With r2SCAN meta-GGA, we obtain for a neutral V vacancy in Hf3VAl2C2 [P3m1] (32-atom cell, from the pure elements) a formation enthalpy of 3.73 eV.

With PET-OMat-S (machine-learned potential), we obtain for ordered Ga0.6Al0.4P0.8Sb0.1As0.1 [Pm, #6] a cell volume per atom of 21.9 Å³/atom.